We ran TASK on r2SCAN geometries on Si3Ge (P-4m2) with Bi on 1.04% of the Si sites (3.8×10²⁰ cm⁻³) (ordered alloy, periodic array of neutral dopants, site beside 2 Si and 2 Ge, at the undoped r2SCAN lattice, site symmetry mm2, no spin-orbit coupling) (remark: not checked against measurements; another form is close in energy, and other methods may prefer it) and found that its dopant scattering potential for electrons (rms matrix element times cell volume, between states 0.57 Å⁻¹ apart and 0.21 eV from the band edge) is 66 eV Å³.
We ran harmonic transition-state theory on optB88-vdW//rev-vdW-DF2 on the reaction Hf(CH3O)(MeCp)2N* → Hf(CH3O)(MeCp)2* + N* on Hf/N-terminated HfN(100) (remark: the same calculation in rev-vdW-DF2 missed its lab check on barriers) and found that its log10 of the forward rate constant in s⁻¹ (200 °C) is -15.9, its log10 of the forward rate constant in s⁻¹ (300 °C) is -10.9, its log10 of the forward rate constant in s⁻¹ (400 °C) is -7.3 and its log10 of the backward rate constant in s⁻¹ (300 °C, per site at unit coverages) is 9.0.
We ran r2SCAN+rVV10 on a 5-atom Mn cluster on bare TaC(100) (lowest flat-lying form) and found that its shortest Mn-Mn distance within the cluster is 2.74 Å, its shortest distance to a surface C atom is 2.01 Å, its net Bader charge on the cluster is 1.44 e, its net Hirshfeld spin moment on the cluster is 4.6 μB and its adhesion energy against the free cluster frozen in this shape (positive if bound) is 10.91 eV.
When the gas-phase protolysis MoBr4 + HCOOH → Mo(HCOO)Br3 + HBr is calculated with transition-state theory with Eckart tunneling on ωB97M-V//ωB97X-D3(BJ) (remark: this method missed its lab check on rates), the log10 of the rate constant in cm³ molecule⁻¹ s⁻¹ (100 °C, high-pressure limit) is -18.1, the log10 of the rate constant in cm³ molecule⁻¹ s⁻¹ (200 °C, high-pressure limit) is -17.1, the log10 of the rate constant in cm³ molecule⁻¹ s⁻¹ (300 °C, high-pressure limit) is -16.4 and the log10 of the rate constant in cm³ molecule⁻¹ s⁻¹ (400 °C, high-pressure limit) is -15.9.
When a Cl atom (bonded to Ta; Cl-Ta 2.32 Å; one of 2 alike) of intact adsorbed TaCl5 on OH-terminated m-HfO₂(-111) (terminal OH: 2.3 nm⁻², bridging OH: 2.3 nm⁻²) (0.76 nm⁻² coverage) is calculated with HSE06 ΔSCF on r2SCAN+rVV10 geometries (remark: not checked against measurements; a bond of the surface opens), the core-level Cl 2p3/2 binding-energy shift (relative to Cl bonded to Ta in gaseous TaCl5, a mean over 5 such atoms) is -1.89 eV.
We ran r2SCAN+rVV10 on the reaction Ge-Ge + H2 → Ge-H + H-Ge of one molecule with one Ge-Ge bond in non-crystalline GeSe (at one 2.5 Å bond picked for a low product, with the attacked Ge bonded to 3 Se and 1 Ge, and the leaving Ge to 4 Ge at angles of 82°, 107° and 112° to the bond, with the molecule beside it, before it reacts) (remark: a learned potential made the glass) and found that its Bader charge of the attacked Ge is 0.72 e, its Bader charge of the leaving Ge is 0.08 e, its Bader charge of the molecule's attacking H is -0.02 e and its Bader charge of the transferred H is -0.04 e.
We ran rev-vdW-DF2 on the band of the bend of SiH bonded to Ge and two Si (mixed with the wag of PH2 bonded to Ge; 3 modes per cell) at the reacting site after the step PH3(g) → PH2* + H* (at two bonded surface atoms (bare Ge and bare Ge)) on Si(110) covered with hydrogen except at the reacting site (simulation cell of 1.3 nm²) (remark: the product may have lower forms) and found that its harmonic wavenumber (intensity-weighted mean) is 610 cm-1.
When Sn(CH₃)Cl₃ + Al(CH₃)₃ → Sn(CH₃)₂Cl₂ + Al(CH₃)₂Cl (gas-phase ligand exchange) is calculated with ωB97X-D3(BJ), the Sn-C distance (new bond in the first product) is 2.11 Å, the Sn-C Mayer bond order (new bond in the first product) is 1.07, the Hirshfeld charge on the Sn in the first product is 0.55 e, the Al-Cl distance (new bond in the second product) is 2.11 Å, the Al-Cl Mayer bond order (new bond in the second product) is 1.14 and the Hirshfeld charge on the Al in the second product is 0.58 e.
We ran ωB97M-V/SMD//B3LYP-D4 with 12 explicit outer waters on the aqueous [Zr(C₇H₃NO₄)(OH)₂(H₂O)₂] complex (pentagonal bipyramidal, singlet, ligand bound by 2 carboxyl O and 1 ring N; ligand, in any protonation state: dipicolinate) and found that its total intrinsic atomic orbital charge on the outer waters is 0.11 e.
When Ru at the Sc site of the Σ3 (112) symmetric tilt grain boundary about [1-10] in L1₂ Al₃Sc (solute coverage 0.61 atoms/nm²) is calculated with PBEsol + Landauer transport (remark: the same calculation in r2SCAN missed its lab check on pure metals' clean boundaries; may not be converged), the specific resistance added to the clean boundary's is 0.22 fΩ m², the specific resistance is 1.96 fΩ m², the mean electron reflection probability is 52.5 % and the Landauer conductance per area is 0.2681 ×10¹⁵ S/m².
We ran r2SCAN+rVV10 on the reaction Si-CH3 + HBr → Si-Br + CH4 of one molecule with one Si-CH3 bond in hydrogenated amorphous silicon-carbon alloy (a-SiC:H) with 42 at.% H (model composition Si₄₀C₄₄H₆₀) (a single bond of length 1.88 Å selected for low TS energy, target Si bound to 4 C, departing C bound to 3 H plus 1 Si at 106°, 108° and 120° from the bond) (remark: the glass is a bond-switching model) and found that its zero-point correction to the energy of the molecule beside the bond before it reacts (relative to the free gas and the empty glass) is 0.08 eV, its zero-point correction to the transition-state energy (relative to the free gas and the empty glass) is 0.02 eV and its zero-point correction to the reaction energy (from the free gas and the empty glass, with the by-product removed to the gas) is 0.07 eV.
When gaseous SiH2IOCH(CH2N(CH3)2)(CH3) is calculated with ωB97X-D3(BJ), the dipole moment is 8.46 D.
When an In atom (bonded to 5 O; 2.54 Å from the defect) at interstitial H (charge -1; as a hydroxyl; nearest metals Ga at 2.5 Å, In at 2.5 Å, In at 2.7 Å, In at 2.7 Å and In at 2.8 Å) in a-InGaO (In:Ga = 1:1) is calculated with HSE06 on r2SCAN geometries (remark: such values missed their lab check, which had only other elements; a learned potential made the glass; it may ionize in a larger cell; metals trap two of the electrons, and in HSE06 such forms are almost never as stable as charge +1; includes a lasting rearrangement of the glass), the quadrupole coupling C_Q of ¹¹⁵In is 214 MHz.
When Co interstitial in a-Hf₂Si₂O₅N₂ (charge state q = 0, lowest-energy site per supercell, averaged over supercells) is calculated with r²SCAN (remark: this method missed its lab check; a learned potential made the glass), the distance from Co to its nearest atom is 1.93 Å.
When WC (space group P-6m2) (WC-type structure, under a constant hydrostatic pressure of 4 GPa, in tension along [0001], other stresses relaxed, stress and strain counted from the hydrostatic state) is calculated with PBEsol (remark: past the first instability in r2SCAN), the true tensile stress (at 30% tensile strain) is 113.2 GPa, the true tensile stress (at 32.5% tensile strain) is 112.0 GPa and the true tensile stress (at 35% tensile strain) is 109.8 GPa.
When an In atom (with a share of the trapped electrons; neighbours O at 2.11, 2.22, 2.35 and 2.47 Å; nearest metal In at 2.85 Å; 1.99 Å from the defect) at an O vacancy holding one H (charge -1; as H on metal; the missing O was bonded to 3 In; nearest metals In at 1.9 Å, In at 2.0 Å, In at 2.7 Å, Zn at 3.0 Å and Zn at 3.1 Å) in a-InZnO (In:Zn = 2:1) is calculated with r²SCAN (remark: such values missed their lab check, which had only other elements; a learned potential made the glass; it may ionize in a larger cell; metals trap two of the electrons, and in HSE06 such forms are almost never as stable as charge +1), the quadrupole coupling C_Q of ¹¹⁵In is -276 MHz and the field-gradient asymmetry η is 0.82.